DFT results

According to DD-PBE0 + transition-state theory with r2SCAN prefactors, a substitutional fluorine impurity (F_O) in amorphous InGaZnO4 prepared by melt quenching at 3 K/ps (averaged over sites) (remark: a learned potential made the glass; not checked against measurements; a lower hop is often missed; one hop doesn't show how mobile it is) has a log₁₀(k/s⁻¹) for the lowest-barrier F hop to another site, q = +1, 100 °C of -8.7, a log₁₀(k/s⁻¹) for the lowest-barrier F hop to another site, q = +1, 250 °C of -2.4 and a log₁₀(k/s⁻¹) for the lowest-barrier F hop to another site, q = +1, 400 °C of 1.1.
At the PBEsol on r2SCAN geometries level, Ga_i in hexagonal tantalum(III) nitride [P-62m] (remark: not checked against measurements; may not be converged with the cell's size; it pushes an atom of N off its site) shows a dissolution energy of Ga, referenced to bulk Ga of 7.73 eV.
According to rev-vdW-DF2 on r2SCAN+rVV10 geometries, one He atom in WO3 in the amorphous state (remark: not checked against measurements; a learned potential made the glass; its cells are open ones, with large voids; in some cells counted from a lower form of the glass) has an E(host + gas) − E(host) − E(free gas) at the most stable site (median of 3 cells) of -0.03 eV.
At the r²SCAN level, a free-standing wire, 1.01 nm across and running along [0001], of hexagonal niobium disilicide [P6_222] (Nb12Si24 per period, 36 atoms in total) (remark: this method missed its lab check on elements' work functions; partly reconstructed from the ideal cut; magnetic here, unlike the bulk, perhaps spuriously) shows a WF of 4.15 eV.
According to r2SCAN+rVV10, the etch step Cl2(g) → Cl (on a further Ge) + Cl (on a further Si), with the surface's Ge-Si parted (the first reaction of Cl2 near the Si-Ge dimer bond of (*GeH)(*Si)2SiH) on Si0.5Ge0.5(100)-(2×1), with one H on each dimer atom (at a site with one Si that starts bonded to H at 1.49, Si at 2.35, Si at 2.36 and Ge at 2.46 Å, 1.22 nm² cell) (remark: one random arrangement of the alloy) has a change in the slab's outward dipole per simulation cell on going from the unreacted surface to the saddle point of -0.58 e Å, a Hirshfeld charge at the saddle point on the Si atom taking part in the reaction of 0.07 e and a change in the slab's outward dipole per simulation cell from the unreacted surface to the products before desorption of -0.27 e Å.
At the r²SCAN level, an In atom (bonded to 6 O; to 5 O without the defect; 2.98 Å from the defect) at an O vacancy (charge +2; the missing O was bonded to 2 In and 1 Ga; nearest metals In at 2.2 Å, Ga at 2.8 Å, In at 3.0 Å, Zn at 3.2 Å and Ga at 3.3 Å) in non-crystalline In–Ga–Zn oxide with [In]:[Ga]:[Zn] = 1:3:2 (remark: not checked against measurements; a learned potential made the glass; without the cell's charged background, about 0.2 eV higher per unit of positive charge; with the core hole its sign may differ) shows an initial-state In 1s core-level shift (CLS) from the mean In binding energy in the defect-free film of 0.43 eV and an initial-state contribution to the In 1s binding energy shift, referenced to the same atom with no defect present of 0.62 eV.
At the r2SCAN-D4//ωB97X-D3(BJ) level, the gas-phase reaction of cobalt acetylacetonate, Co(acac)2, with atomic oxygen to form Co(CH3C(O)CHC(CH2)O)(acac) and OH (acac: acetylacetonate) (remark: the same calculation in ωB97M-V missed its lab check on transition metals' reaction enthalpies) shows a reaction enthalpy ΔH_r (298 K) of -67.8 kJ mol⁻¹.
At the HSE06 level, Mo_i in 4H-carborundum (4H, q = +3, S = 3/2, approx. C_3v) (remark: the ground state is unsure) shows an integrated spin density summed over all C sites of 1.10 electrons, an integrated spin density summed over all Mo sites of 1.54 electrons and an integrated spin density summed over all Si sites of 0.35 electrons.
At the r²SCAN level, an O atom (bonded to 1 Ga and 3 Zn; 2.95 Å from the defect) at an O vacancy holding two H (charge +2; as one H on metal and a hydroxyl; the missing O was bonded to 2 Ga and 1 Zn; nearest metals Ga at 1.8 Å, Zn at 2.2 Å, Ga at 2.9 Å, Zn at 3.1 Å and Ga at 3.2 Å) in non-crystalline Ga-Zn oxide of metal composition Ga:Zn = 1:1 (remark: such values missed their lab check; a learned potential made the glass) shows a C_Q(¹⁷O) of -1.97 MHz and an EFG tensor asymmetry of 0.88.
According to r2SCAN+rVV10//rev-vdW-DF2, AlCl3* dissociation to AlCl2* + Cl* on the Al/Ni termination of NiAl(110), EtCp-precovered at 3.0 nm⁻² (1.64 nm² of surface per periodic cell) (remark: the same calculation in rev-vdW-DF2 missed its lab check on clean surfaces' barriers) has a barrier height from the adsorbed reactant to the transition state of 0.61 eV.
At the PBEsol level, Ruddlesden-Popper Ba4Zr3O10 ((001) film at +2% biaxial strain, space group Cmce, the ideal Ruddlesden-Popper cell's axes a ≤ b) (remark: not checked against measurements; its symmetry isn't settled) shows a lattice parameter a of 4.266 Å, a b of 4.266 Å, a c of 29.610 Å, a V/Z of 269.43 Å^3 and an average cation–anion–cation bond angle between linked octahedra of 173.2 °.
At the LAK on r2SCAN geometries level, a Ga atom (bonded to 5 O; 3.87 Å from the defect) at an O vacancy with one H 3.0 Å away (charge -1; as H on metal; the missing O was bonded to 2 Ga and 2 Zn; the metals nearest to the vacant site are Ga at 1.1 Å, Ga at 1.7 Å, Zn at 2.5 Å, Ga at 3.2 Å and Zn at 3.4 Å) in amorphous Ga-Zn oxide (Ga:Zn = 2:1) (remark: such values missed their lab check; a learned potential made the glass; metals trap two of the electrons; includes a lasting rearrangement of the glass; the sign means little, as η is near 1) shows a ⁷¹Ga quadrupolar coupling constant C_Q of 4.7 MHz.
At the r2SCAN with semicore states level, an O atom (bonded to 3 In and 1 Ga at 1.87 to 2.43 Å) in non-crystalline In-Ga oxide of metal composition In:Ga = 2:1 (pristine structure from quench run 3) (remark: such values missed their lab check; a learned potential made the glass) shows a C_Q(¹⁷O) of 3.51 MHz.
At the r2SCAN molecular dynamics level, one impact of a neutral 50 eV Ar atom on Br-Si(100)(2×1) with one Si-Br bond on each dimer atom (incident at 75° from the normal, on a line that passes 1.18 Å from Br 2.1 Å above the top and 0.66 Å from Br 2.1 Å above the top, slab at 0 K) (remark: not checked against measurements; one trajectory, not a mean) shows a N_broken (slab bonds, final) of 0.00.
According to ωB97X-D3(BJ), an intermediate of the gas-phase protolysis Pt(acac)2 + (CH3)3CNH2 → Pt((CH3)3CNH)(acac) + Hacac (singlet, whose only reacting bonds are the old H-N and the new Pt-N, off the path; Hacac: acetylacetone (enol), acac: acetylacetonate) has a r_Pt–O (bond cleaved in the reaction) of 3.43 Å, a Mayer bond order of the Pt–O bond broken in the reaction of 0.07, a r_H–N (bond cleaved in the reaction) of 1.03 Å, a Mayer bond order of the H–N bond broken in the reaction of 0.91, a Pt-N internuclear distance for the bond formed in going from reactants to products of 2.06 Å and a Mayer bond order (MBO) of the Pt–N bond created during the reaction of 0.67.
According to PBE0-D3(BJ) on r2SCAN+rVV10 geometries, the reaction Zn-O + HCl → Zn-Cl + H-O of one molecule with one Zn-O bond in Zn2SiO4 in the amorphous state (for one 3.36 Å bond chosen for a low-energy transition state, attacked Zn bonded to 3 O, leaving O bonded to 1 Si and 2 Zn at 64°, 113° and 139° to that bond) (remark: a learned potential made the glass) has a theoretical zone-center band gap of the bare supercell before adding the molecule of 4.80 eV.
At the HSE06 ΔSCF on r2SCAN+rVV10 geometries level, a Ga atom (in C2H6Ga; bonded to 2 C, and to 2 O of the surface) of the adsorbed product of the step O-H* + GaMe3 → O-GaMe2* + CH4 on (0001)-oriented α-Al2O3 with its surface hydroxylated to 15.3 bridging OH per nm² (surface coverage 0.73 nm⁻²) (remark: not checked against measurements; the product may have lower forms) shows a Ga 2p3/2 binding energy shift relative to Ga bonded to 3 C in gas-phase trimethylgallium of -2.18 eV.
At the r²SCAN level, (10-10) cleavage of hexagonal zirconium boride [P6/mmm] (structure type AlB2, stepped cleavage surfaces, lateral cell size 3.17 × 7.10 Å) (remark: not checked against measurements; r2SCAN probably overstates the clean faces' magnetism) shows a relaxed W_sep (two-surface total, lowest-energy r2SCAN geometry found) of 7.34 J/m^2.
According to rev-vdW-DF2, the SiBr2(CH3)2* fragmentation step giving SiBr2CH3* + CH3* on an W(110) slab (remark: this method missed its lab check; the path may rise further; only an estimate, as no saddle converged; further bonds break past the saddle) has a barrier height from the adsorbed reactant to the transition state of 0.46 eV and an E_TS relative to the gas-phase reactant of -0.44 eV.
At the rev-vdW-DF2 level, the reaction Ru(EtCp)2* → Ru(cyclo[C(CHCH3)CHCHCHCH])(EtCp)* + H* on Ru(0001) precovered with 3.8 CO per nm² (1.59 nm² of surface per periodic cell) shows a C-H bond length in the transition state (breaking bond) of 1.46 Å, an abs(ν_imag) at the TS, rigid slab of 858 cm-1, a transition-state net Bader charge of the adsorbate of 0.10 e and a zero-point energy correction to the forward activation energy of -0.16 eV.
According to one-shot HSE06 on r2SCAN+rVV10 orbitals and geometries, a t-Hf0.5Zr0.5O2 (100) slab in vacuum (P42/nmc, 8 cation layers) (indices based on a 3.6 × 3.6 × 5.2 Å unit cell, alternating Hf/Zr layers, 1 substitution(s) of 2 Cl for one O per 37 Å² on each side) (remark: not checked against measurements; the bare film is only metastable) has a ΔE per O → 2 Cl exchange vs. the bare slab (HCl in, H2O out, negative if favorable) of -2.611 eV and an ionisation energy change ΔIE from the bare film (bulk band-edge reference, two-face average) of 1.78 eV.
At the HSE06-D3(BJ)//r2SCAN+rVV10 with a ωB97M-V cluster correction level, the etch step (*Ge)(*GeH)2Ge• + NF3(g) → (*Ge)(*GeH)2GeF + NF2(g) (the dangling bond taking F from NF3) on slab of Ge(110) whose top-layer atoms are each capped with one H (computational cell spanning 1.36 nm² in the surface plane) (remark: r2SCAN+rVV10 missed its lab check on barriers; semilocal DFT tends to lower or remove radicals' barriers) shows an activation barrier relative to the adsorbed reactants of 0.36 eV, a barrier height relative to the separated reactants of 0.25 eV, an E(TS) − E(adsorbed products) of 2.69 eV and an effective barrier (largest energy rise from an earlier to a later state along the pathway, including desorption) of 0.36 eV.
According to PBEsol ΔSCF on r2SCAN+rVV10 geometries, a Ta atom (bonded to 5 N, and to O of the surface) of intact adsorbed Ta(NMe2)5 on amorphous HfO2 surface with OH at an areal density of 6.7 nm⁻² (surface coverage 0.84 nm⁻²) (remark: not checked against measurements; one small patch, and a learned potential made the glass; a bond of the surface opens; less sure for a transition metal in a compound) has a core-level Ta 4f7/2 binding-energy shift relative to Ta bonded to 5 N in gaseous Ta(NMe2)5 of -0.07 eV.
According to r2SCAN+rVV10, the W monomer on Al(111) with a quarter of the first-layer atoms replaced by Zn (remark: this method missed its lab check on metal adatoms; a lower site may have been missed; functionals disagree on its spin; the added element's arrangement is assumed; one such structure, met by chance) has a free-atom-referenced adsorption energy once the atom has entered or restructured the surface of -7.361 eV.
According to PBEsol on rescaled r2SCAN geometries, a freestanding 1.88-nm-thick (101)-oriented thin film of tetragonal Os2Al3 [I4/mmm] (atomic layers: 31, termination: Al on both faces, as-cut spacing to next Al layer: 0.59 Å) (remark: functionals differ widely on its moments) has an electronic density of states at the Fermi energy, N(E_F) of 0.479 states/(eV atom).
According to r2SCAN with HSE06 band edges, Ga_Sr in Aurivillius-phase strontium bismuth tantalum oxide [Cmc2_1] (chemical potentials referenced to the elemental phases) (remark: not checked against measurements) has a defect formation energy at mid-gap of 4.44 eV and an equilibrium charge state for a mid-gap Fermi level of 1 e.
According to r2SCAN+rVV10, a ferroelectric Pca2_1 ZrO2(111) film sandwiched between Ru(0001) electrodes under short-circuit conditions (6 cation planes thick, hcp Ru strained to fit the film, abrupt single-domain model, polarization counted from cubic fluorite, with 1/2 H added for each outermost cation at its top interface, polarized away from the top interface, planes counted from the interface that the polarization points away from) (remark: not checked against measurements) has a DOS at the Fermi level in cation layer 1 of 0.015 per eV per cation, a DOS at the Fermi level in cation layer 2 of 0.00086 per eV per cation, a DOS at the Fermi level in cation layer 3 of 6.5e-05 per eV per cation, a DOS at the Fermi level in cation layer 4 of 0.00027 per eV per cation, a DOS at the Fermi level in cation layer 5 of 0.0051 per eV per cation and a DOS at the Fermi level in cation layer 6 of 0.10 per eV per cation.
At the TASK level, a near-interface oxygen interstitial in a-HfO2/ML-MoS2 (0.1 Å into the monolayer MoS2 from interface 2, bonded to 3 Hf at charge +2, bonded to 3 Hf at charge -2) (remark: one site in one model; includes a wider rearrangement of the stack; the defect moves or rebonds away from this site; the same calculation in HSE06 missed its lab check) shows a U_eff (q = +1) of -0.84 eV.
At the LDA level, zinc blende GaN:As with As on 4.17% of anion sites (no applied stress or strain, modeled with a Ga48N46As2 cell) (remark: not checked against measurements) shows a lattice parameter a of 4.503 Å.
According to r²SCAN, Mg_Ga in cubic ordered Ga0.75Al0.25P [P-43m] (atomically ordered alloy) has a Bader charge on Mg for defect charge state q = -1 of 1.61 e.
According to ωB97M-V//r2SCAN+rVV10, the reaction Al* + 3 F* + HBr(g) → Al vacancy + AlF2Br(g) + HF(g) at a top Al atom (originally bonded to 5 F) on α-AlF3(11-20) (1.39 nm² cell) (remark: r2SCAN+rVV10 missed its lab check on which materials etch) has an overall reaction energy, normalised to the number of atoms removed of 4.27 eV.
According to PBEsol ΔSCF on r2SCAN+rVV10 geometries, a surface O atom (bonded to Zn, and to In of the adsorbate; 0.7 Å above the adsorbate-free surface's top heavy atom) beside the adsorbed product of the step O-H* + In(NMe2)3 → O-In(NMe2)2* + HNMe2 on hydroxyl-terminated wurtzite ZnO(0001) with bridging OH at a surface density of 5.6 nm⁻² (surface coverage 0.92 nm⁻²) (remark: its lab check passed, but had no case like this; the slab has an unscreened polarization field; the slab's own field lowers the top's lines by roughly 0.2 eV against the substrate's; the product may have lower forms) has an O 1s core ionization energy (relative to the vacuum level of the surface with no adsorbate, calibrated using one experimental peak) of 531.93 eV and an O 1s core-level shift with respect to the substrate line of -1.59 eV.